DFT (LDA) run on CaF2-type CoSi2 finished: energy of formation = -0.51 eV per atom [measured: formation enthalpy -24.6 kcal/mol (298 K)]
DFT-r2SCAN run on La3MnSb (P4mm) finished: energy of formation = -0.45 eV per atom
vdW-DF2 run on Cu2TeI3Br3 (P1) finished: energy of formation = -0.51 eV per atom
DFT-HSE06 run on Mn2FeAl (P4/mmm) (remark: doubtful: it relaxed to a cell whose proportions differ from the given one's by over 8%) finished: energy of formation = -0.06 eV per atom
WC run on Pd2InGa (P4/mmm) finished: energy of formation = -0.57 eV per atom
DFT-r2SCAN run on KGaC2O6 (R-3) finished: energy of formation = -1.79 eV per atom
DFT-PBEsol run on Ba4C3F (Pm-3m) finished: energy of formation = 0.24 eV per atom
DFT-PBEsol run on Hf2MnFeRu4 (I4/mmm) finished: energy of formation = -0.25 eV per atom
DFT-PBEsol run on Pb3CdSe4 (R-3m) finished: energy of formation = -0.52 eV per atom
PET-MAD-S 1.6 (machine-learned potential) run on K2Ba2BiSb (P-4m2), periodic 2/2 multilayer finished: energy of formation = -0.96 eV per atom
r2SCAN+rVV10 run on Cs2Na2Mg4SbAs3 (I4mm) (remark: doubtful: it includes the strain energy of another functional's geometry) finished: energy of formation = -0.76 eV per atom
DFT-PBEsol run on Hf2N (P-3m1) finished: energy of formation = -1.33 eV per atom